Relaxed structures from a DFT study of an ordered monolayer of the amine C6H7N (R-NH2 → RNH2*, R = phenyl) on bare monoclinic ZrO2(001)

They can include metastable forms, forms that only their symmetry keeps from distorting, and reference structures, such as a clean host or a free molecule. Many lattices were held, and may come from another functional. Learned potentials proposed many of the starting structures, and made any amorphous part.

A slab (6 C, 7 H, 1 N, 16 O and 8 Zr atoms), relaxed in rev-vdW-DF2 with the first 6 atoms held:
38
Lattice="5.1277 0 0 0 5.2321 0 0 0 36" pbc="T T F"
O 4.068 3.734 1
O 1.314 1.067 1.239
Zr 2.827 5.001 1.897
Zr 0.121 2.426 2.085
O 1.55 3.726 2.686
O 3.697 1.302 2.989
O 3.969 3.986 3.606
O 0.923 1.591 3.995
Zr 2.509 2.83 4.51
Zr 4.815 0.22 4.834
O 1.27 4.206 5.32
O 3.251 1.307 5.777
O 3.647 3.873 6.239
O 0.496 0.992 6.706
Zr 2.109 4.991 7.174
Zr 4.379 2.373 7.529
O 0.888 3.579 7.954
O 2.871 1.248 8.451
O 3.265 3.939 8.968
O 0.142 1.546 9.396
Zr 1.663 2.802 9.845
Zr 4.019 0.209 10.202
O 0.59 4.261 10.707
O 2.854 1.671 11.072
H 3.317 3.302 12.068
N 3.269 4.328 12.233
H 2.278 4.607 12.302
H 0.258 3.049 13.229
C 4.018 4.712 13.391
H 2.801 1.215 13.791
C 5.12 3.946 13.794
C 3.661 0.622 14.116
C 0.723 4.319 14.921
C 4.395 0.983 15.248
H 1.578 3.713 15.233
C 0.365 0.222 15.654
H 4.109 1.875 15.811
H 0.941 0.511 16.536

A slab (6 C, 7 H, 1 N, 16 O and 8 Zr atoms), relaxed in rev-vdW-DF2 with the first 6 atoms held:
38
Lattice="5.1277 0 0 0 5.2321 0 0 0 36" pbc="T T F"
O 4.068 3.734 1
O 1.314 1.067 1.239
Zr 2.827 5.001 1.897
Zr 0.121 2.426 2.085
O 1.55 3.726 2.686
O 3.697 1.302 2.989
O 3.971 3.986 3.604
O 0.922 1.593 3.999
Zr 2.512 2.828 4.508
Zr 4.816 0.218 4.835
O 1.277 4.211 5.314
O 3.251 1.307 5.781
O 3.653 3.871 6.236
O 0.492 0.981 6.712
Zr 2.113 4.988 7.171
Zr 4.38 2.372 7.53
O 0.905 3.559 7.938
O 2.87 1.242 8.458
O 3.276 3.935 8.964
O 0.137 1.553 9.403
Zr 1.673 2.809 9.843
Zr 4.005 0.227 10.196
O 0.618 4.281 10.664
O 2.873 1.682 11.084
H 3.488 3.236 12.025
N 3.642 4.227 12.315
H 4.644 4.302 12.551
H 1.519 2.864 13.2
C 2.809 4.58 13.421
C 1.716 3.777 13.77
H 3.953 1.113 13.904
C 3.1 0.486 14.18
C 0.927 4.112 14.872
H 0.082 3.472 15.145
C 2.315 0.808 15.288
C 1.222 0.011 15.637
H 2.554 1.697 15.876
H 0.603 0.269 16.499

A slab (6 C, 7 H, 1 N, 16 O and 8 Zr atoms), relaxed in rev-vdW-DF2 with the first 6 atoms held:
38
Lattice="5.1277 0 0 0 5.2321 0 0 0 36" pbc="T T F"
O 4.068 3.734 1
O 1.314 1.067 1.239
Zr 2.827 5.001 1.897
Zr 0.121 2.426 2.085
O 1.55 3.726 2.686
O 3.697 1.302 2.989
O 3.969 3.986 3.606
O 0.922 1.593 3.996
Zr 2.509 2.831 4.511
Zr 4.815 0.221 4.835
O 1.271 4.21 5.318
O 3.251 1.309 5.779
O 3.648 3.874 6.24
O 0.495 0.992 6.708
Zr 2.11 4.993 7.175
Zr 4.38 2.374 7.531
O 0.893 3.575 7.95
O 2.873 1.247 8.456
O 3.269 3.941 8.968
O 0.145 1.543 9.401
Zr 1.667 2.807 9.849
Zr 4.02 0.213 10.2
O 0.596 4.26 10.699
O 2.863 1.697 11.082
H 3.213 3.402 12.163
N 3.349 4.425 12.291
H 2.425 4.849 12.471
H 5.014 1.304 12.593
C 5.102 0.549 13.381
C 4.27 4.655 13.383
C 0.928 0.72 14.385
H 1.583 1.593 14.354
H 3.73 2.849 14.426
C 4.38 3.728 14.422
C 0.195 3.909 15.437
C 1.046 5.016 15.416
H 0.271 3.17 16.238
H 1.801 5.147 16.195

A slab (12 C, 14 H, 2 N, 48 O and 24 Zr atoms), relaxed in rev-vdW-DF2 with the first 18 atoms held:
100
Lattice="-10.2553 5.2321 0 -5.1277 -5.2321 0 0 0 36" pbc="T T F"
O -11.315 -1.499 1
O -6.187 -1.498 1
O -11.315 3.734 1
O -14.069 1.067 1.239
O -8.942 1.067 1.239
O -3.814 1.067 1.239
Zr -12.556 -0.231 1.897
Zr -7.429 -0.231 1.897
Zr -2.301 -0.231 1.897
Zr -5.007 -2.806 2.085
Zr -10.134 2.426 2.085
Zr -5.007 2.426 2.085
O -8.705 -1.506 2.686
O -3.577 -1.506 2.686
O -8.705 3.726 2.686
O -6.558 -3.93 2.989
O -11.686 1.302 2.989
O -6.558 1.302 2.989
O -11.412 -1.256 3.603
O -6.284 -1.243 3.614
O -11.41 4 3.573
O -4.213 -3.637 3.991
O -9.319 1.577 3.985
O -4.21 1.572 4.018
Zr -7.724 -2.438 4.517
Zr -2.616 -2.4 4.477
Zr -7.736 2.817 4.509
Zr -5.458 -5.001 4.838
Zr -10.542 0.204 4.814
Zr -5.443 0.203 4.87
O -8.996 -1.087 5.338
O -8.988 4.21 5.306
O -3.876 -1.054 5.363
O -12.115 1.292 5.711
O -7.042 -3.969 5.794
O -7.026 1.273 5.791
O -1.468 -1.362 6.12
O -11.744 -1.401 6.24
O -6.6 -1.409 6.24
O -4.629 -4.188 6.719
O -9.745 0.971 6.682
O -4.676 0.974 6.809
Zr -8.155 -0.313 7.147
Zr -13.235 -0.176 7.099
Zr -2.987 -0.264 7.165
Zr -10.933 2.45 7.429
Zr -5.942 2.348 7.587
Zr -5.821 -2.812 7.685
O -9.374 3.731 7.942
O -9.509 -1.609 8.021
O -4.222 -1.607 8.08
O -12.431 1.303 8.33
O -7.558 1.291 8.424
O -7.488 -3.958 8.527
O -1.748 -1.3 8.705
O -7.034 -1.275 8.881
O -12.166 -1.232 9.013
O -10.129 1.748 9.371
O -5.052 -3.55 9.565
O -5.26 1.631 9.681
Zr -3.195 -2.649 9.777
Zr -8.594 -2.494 9.813
Zr -8.851 3.208 9.921
Zr -11.093 0.151 10.099
Zr -6.965 0.48 10.224
Zr -1.452 0.164 10.278
O -8.982 -0.624 10.604
O -3.004 -1.044 10.95
O -12.47 1.206 10.949
O -10.059 4.395 10.899
O -7.481 -3.432 11.168
O -7.81 2.001 11.167
H -4.709 -0.926 11.441
H -6.132 -1.862 11.673
N -5.733 -0.904 11.686
H -6.659 3.271 12.043
N -11.244 -1.085 12.179
H -10.252 -1.325 12.291
H -4.172 1.006 12.687
C -5.944 -0.216 12.927
C -11.714 -0.327 13.306
C -5.068 0.818 13.29
H -8.544 3.989 13.315
H -7.726 -1.328 13.426
H -9.868 0.79 13.471
C -7.067 -0.503 13.714
C -13.015 -0.503 13.78
C -10.877 0.64 13.871
C -5.345 1.58 14.425
H -9.792 -2.845 14.713
C -13.474 0.294 14.829
C -7.328 0.267 14.848
C -11.345 1.428 14.923
H -14.495 0.161 15.194
C -6.479 1.319 15.199
C -12.645 1.26 15.404
H -10.69 2.187 15.358
H -8.206 0.045 15.458
H -6.695 1.929 16.078
H -13.014 1.881 16.222

A slab (12 C, 14 H, 2 N, 48 O and 24 Zr atoms), relaxed in rev-vdW-DF2 with the first 18 atoms held:
100
Lattice="-10.2553 5.2321 0 -5.1277 -5.2321 0 0 0 36" pbc="T T F"
O -11.315 -1.499 1
O -6.187 -1.498 1
O -11.315 3.734 1
O -14.069 1.067 1.239
O -8.942 1.067 1.239
O -3.814 1.067 1.239
Zr -12.556 -0.231 1.897
Zr -7.429 -0.231 1.897
Zr -2.301 -0.231 1.897
Zr -5.007 -2.806 2.085
Zr -10.134 2.426 2.085
Zr -5.007 2.426 2.085
O -8.705 -1.506 2.686
O -3.577 -1.506 2.686
O -8.705 3.726 2.686
O -6.558 -3.93 2.989
O -11.686 1.302 2.989
O -6.558 1.302 2.989
O -11.41 -1.259 3.602
O -6.288 -1.246 3.629
O -11.408 3.998 3.57
O -4.212 -3.637 3.995
O -9.317 1.576 3.981
O -4.205 1.571 4.009
Zr -7.731 -2.435 4.528
Zr -2.614 -2.4 4.48
Zr -7.739 2.818 4.505
Zr -5.459 -5.005 4.832
Zr -10.542 0.204 4.813
Zr -5.435 0.206 4.868
O -8.981 4.219 5.305
O -8.997 -1.085 5.351
O -3.876 -1.059 5.366
O -12.114 1.289 5.721
O -7.035 -3.967 5.783
O -7.007 1.29 5.782
O -1.464 -1.371 6.118
O -11.736 -1.382 6.242
O -6.615 -1.396 6.293
O -4.641 -4.198 6.733
O -9.73 0.978 6.662
O -4.648 0.994 6.777
Zr -13.257 -0.198 7.12
Zr -8.167 -0.295 7.176
Zr -2.972 -0.253 7.167
Zr -10.966 2.409 7.429
Zr -5.906 2.371 7.543
Zr -5.806 -2.819 7.692
O -9.363 3.659 7.929
O -9.466 -1.621 8.038
O -4.245 -1.556 8.089
O -12.48 1.296 8.335
O -7.492 1.304 8.421
O -7.446 -3.962 8.522
O -1.726 -1.314 8.693
O -12.166 -1.265 9.03
O -7.058 -1.233 9.006
O -10.12 1.62 9.338
O -5.03 -3.537 9.562
O -5.141 1.558 9.617
Zr -3.18 -2.606 9.778
Zr -8.582 -2.456 9.904
Zr -8.824 3.059 9.879
Zr -11.146 0.099 10.187
Zr -6.711 0.507 10.195
Zr -1.386 0.173 10.252
O -9.378 -0.843 10.768
O -9.97 4.338 10.827
O -2.974 -0.976 10.924
O -12.444 1.366 10.984
O -7.758 1.846 11.142
O -7.398 -3.432 11.171
H -4.682 -0.961 11.413
H -6.114 -1.846 11.693
N -5.674 -0.906 11.772
N -11.947 -0.886 12.288
H -12.888 -0.465 12.282
H -6.93 3.32 12.27
H -3.67 0.481 12.84
H -11.537 1.646 13.094
C -5.579 -0.488 13.154
C -11.234 -0.46 13.47
C -4.449 0.229 13.565
H -7.48 -1.35 13.731
C -11.098 0.902 13.763
C -6.588 -0.811 14.066
H -5.675 2.748 14.094
C -10.685 -1.421 14.321
C -4.312 0.583 14.908
C -10.419 1.29 14.919
H -10.316 2.354 15.146
H -3.419 1.127 15.226
C -6.437 -0.448 15.404
C -10.015 -1.021 15.477
C -5.299 0.24 15.833
C -9.881 0.335 15.783
H -9.609 -1.782 16.149
H -7.217 -0.71 16.119
H -9.362 0.648 16.691
H -5.186 0.508 16.886

A slab (12 C, 14 H, 2 N, 48 O and 24 Zr atoms), relaxed in rev-vdW-DF2 with the first 18 atoms held:
100
Lattice="-10.2553 5.2321 0 -5.1277 -5.2321 0 0 0 36" pbc="T T F"
O -11.315 -1.499 1
O -6.187 -1.498 1
O -11.315 3.734 1
O -14.069 1.067 1.239
O -8.942 1.067 1.239
O -3.814 1.067 1.239
Zr -12.556 -0.231 1.897
Zr -7.429 -0.231 1.897
Zr -2.301 -0.231 1.897
Zr -5.007 -2.806 2.085
Zr -10.134 2.426 2.085
Zr -5.007 2.426 2.085
O -8.705 -1.506 2.686
O -3.577 -1.506 2.686
O -8.705 3.726 2.686
O -6.558 -3.93 2.989
O -11.686 1.302 2.989
O -6.558 1.302 2.989
O -11.416 -1.245 3.608
O -6.285 -1.25 3.604
O -11.419 3.987 3.617
O -4.201 -3.647 3.992
O -9.334 1.594 3.992
O -4.197 1.584 3.985
Zr -7.747 -2.401 4.509
Zr -2.624 -2.401 4.519
Zr -7.754 2.838 4.51
Zr -5.44 -5.006 4.837
Zr -10.574 0.229 4.833
Zr -5.438 0.222 4.827
O -8.99 -1.02 5.316
O -3.873 -1.044 5.344
O -8.997 4.203 5.337
O -6.997 -3.918 5.77
O -12.133 1.315 5.783
O -6.996 1.319 5.764
O -11.742 -1.339 6.238
O -6.61 -1.349 6.237
O -1.489 -1.352 6.266
O -4.616 -4.215 6.704
O -9.757 1.009 6.701
O -4.618 1.013 6.677
Zr -13.281 -0.238 7.192
Zr -8.149 -0.234 7.166
Zr -3.024 -0.231 7.188
Zr -5.863 -2.843 7.529
Zr -11.008 2.37 7.546
Zr -5.864 2.392 7.497
O -9.367 -1.641 7.943
O -4.277 -1.589 8.028
O -9.376 3.584 7.982
O -7.352 -3.979 8.43
O -7.364 1.262 8.428
O -12.514 1.249 8.465
O -12.122 -1.301 8.975
O -7.004 -1.283 8.961
O -1.899 -1.287 9.011
O -4.943 1.53 9.331
O -4.965 -3.684 9.399
O -10.111 1.538 9.403
Zr -8.58 -2.406 9.853
Zr -3.496 -2.406 9.914
Zr -8.584 2.782 9.858
Zr -6.189 0.243 10.127
Zr -11.38 0.207 10.212
Zr -1.1 0.216 10.202
O -9.696 -0.98 10.673
O -9.644 4.229 10.707
O -4.653 -0.99 10.821
O -7.445 -3.605 11.031
O -7.371 1.562 11.079
O -12.546 1.68 11.089
H -6.992 3.26 12.071
N -12.081 -0.948 12.241
H -12.013 3.345 12.167
N -1.808 -0.857 12.26
H -13.035 -0.605 12.423
H -2.792 -0.573 12.359
H -10.136 -2.545 13.123
C -11.187 -0.67 13.33
C -0.982 -0.359 13.324
H -7.113 -3.688 13.405
H -10.022 3.088 13.408
C -10.2 -1.602 13.672
C -6.315 -4.302 13.827
H -12.059 1.253 13.754
C -10.185 4.089 13.813
C -11.278 0.539 14.026
C -9.305 -1.321 14.702
C -5.473 -3.807 14.825
C -9.354 4.59 14.816
H -8.539 -2.054 14.964
C -10.384 0.807 15.065
H -5.634 -2.797 15.209
H -8.538 3.972 15.197
C -14.684 0.645 15.325
C -9.393 -0.115 15.403
H -10.469 1.748 15.614
H -14.027 1.034 16.106
H -8.696 0.101 16.215
